PBEsol gives barium copper antimonide (BaCu₄Sb₂) [No. 65] a lowest ω_opt(Γ) (< 0 if imaginary) of -52.02 cm-1.